Computed values

We ran r2SCAN on CoMn2S4 (C2/m) and found that its ωp is 2.24 eV, its rms band velocity at the Fermi level is 2.94 ×10⁵ m/s, its product of resistivity and mean free path is 31.5 ×10⁻¹⁶ Ω m², its smallest principal plasma frequency is 1.56 eV, its highest plasma frequency ωp in any direction is 2.53 eV and its product of bulk resistivity and mean free path (ρ0λ) along the optimal axis is 25.1 ×10⁻¹⁶ Ω m².
We ran r2SCAN on YScPd2 (P4/mmm, tetragonal) and found that its ωp is 6.32 eV, its rms band velocity at the Fermi level is 7.09 ×10⁵ m/s, its product of resistivity and mean free path is 8.83 ×10⁻¹⁶ Ω m², its smallest principal plasma frequency is 6.32 eV, its highest plasma frequency ωp in any direction is 6.34 eV and its product of bulk resistivity and mean free path (ρ0λ) along the optimal axis is 8.67 ×10⁻¹⁶ Ω m².
When Sc6Se5S (C2/m, monoclinic) is calculated with r2SCAN, the ωp is 0.94 eV, the rms band velocity at the Fermi level is 2.44 ×10⁵ m/s, the product of resistivity and mean free path is 150 ×10⁻¹⁶ Ω m², the smallest principal plasma frequency is 0.78 eV, the highest plasma frequency ωp in any direction is 1.16 eV and the product of bulk resistivity and mean free path (ρ0λ) along the optimal axis is 105 ×10⁻¹⁶ Ω m².
When Ir2MoAl (P4/mmm, tetragonal) is calculated with r2SCAN, the ωp is 5.79 eV, the rms band velocity at the Fermi level is 8.88 ×10⁵ m/s, the product of resistivity and mean free path is 13.3 ×10⁻¹⁶ Ω m², the smallest principal plasma frequency is 5.63 eV, the highest plasma frequency ωp in any direction is 5.87 eV and the product of bulk resistivity and mean free path (ρ0λ) along the optimal axis is 12.8 ×10⁻¹⁶ Ω m².
We ran r2SCAN on NbCo4Al5 (P4/mmm) and found that its ωp is 3.53 eV, its rms band velocity at the Fermi level is 4.25 ×10⁵ m/s, its product of resistivity and mean free path is 18.7 ×10⁻¹⁶ Ω m², its smallest principal plasma frequency is 3.28 eV, its highest plasma frequency ωp in any direction is 3.65 eV and its product of bulk resistivity and mean free path (ρ0λ) along the optimal axis is 18.5 ×10⁻¹⁶ Ω m².
When CoPt7 (Fm-3m, cubic) is calculated with r2SCAN, the ωp is 6.81 eV, the rms band velocity at the Fermi level is 5.35 ×10⁵ m/s, the product of resistivity and mean free path is 6.54 ×10⁻¹⁶ Ω m² and the current spin polarization is 0.0 %.
When Fe3Ni2 (Pmna, orthorhombic) is calculated with r2SCAN, the ωp is 6.21 eV, the rms band velocity at the Fermi level is 5.20 ×10⁵ m/s, the product of resistivity and mean free path is 8.46 ×10⁻¹⁶ Ω m², the smallest principal plasma frequency is 5.70 eV, the highest plasma frequency ωp in any direction is 7.00 eV and the product of bulk resistivity and mean free path (ρ0λ) along the optimal axis is 5.79 ×10⁻¹⁶ Ω m².
When Ta5Pt3 (Cmmm) is calculated with r2SCAN, the ωp is 4.16 eV, the rms band velocity at the Fermi level is 3.89 ×10⁵ m/s, the product of resistivity and mean free path is 12.2 ×10⁻¹⁶ Ω m², the smallest principal plasma frequency is 3.25 eV, the highest plasma frequency ωp in any direction is 4.61 eV and the product of bulk resistivity and mean free path (ρ0λ) along the optimal axis is 10.0 ×10⁻¹⁶ Ω m².
When Ca3La3YS8 (R-3m, rhombohedral) is calculated with r2SCAN+rVV10, the ωp is 3.10 eV, the rms band velocity at the Fermi level is 5.80 ×10⁵ m/s, the product of resistivity and mean free path is 29.8 ×10⁻¹⁶ Ω m², the smallest principal plasma frequency is 3.07 eV, the highest plasma frequency ωp in any direction is 3.12 eV and the product of bulk resistivity and mean free path (ρ0λ) along the optimal axis is 29.3 ×10⁻¹⁶ Ω m².
When Y6Ru5Ag (Immm, orthorhombic) is calculated with r2SCAN, the ωp is 4.81 eV, the rms band velocity at the Fermi level is 5.80 ×10⁵ m/s, the product of resistivity and mean free path is 13.0 ×10⁻¹⁶ Ω m², the smallest principal plasma frequency is 4.77 eV, the highest plasma frequency ωp in any direction is 4.86 eV and the product of bulk resistivity and mean free path (ρ0λ) along the optimal axis is 12.5 ×10⁻¹⁶ Ω m².
When Ca2Au4Zn3Ge (P-4m2, tetragonal) is calculated with r2SCAN, the ωp is 4.68 eV, the rms band velocity at the Fermi level is 6.72 ×10⁵ m/s, the product of resistivity and mean free path is 16.3 ×10⁻¹⁶ Ω m², the smallest principal plasma frequency is 3.44 eV, the highest plasma frequency ωp in any direction is 5.19 eV and the product of bulk resistivity and mean free path (ρ0λ) along the optimal axis is 13.2 ×10⁻¹⁶ Ω m².
We ran r2SCAN on ScMgCu4Al2 (P4/mmm, tetragonal) and found that its ωp is 4.85 eV, its rms band velocity at the Fermi level is 6.61 ×10⁵ m/s, its product of resistivity and mean free path is 15.1 ×10⁻¹⁶ Ω m², its smallest principal plasma frequency is 4.25 eV, its highest plasma frequency ωp in any direction is 5.13 eV and its product of bulk resistivity and mean free path (ρ0λ) along the optimal axis is 13.7 ×10⁻¹⁶ Ω m².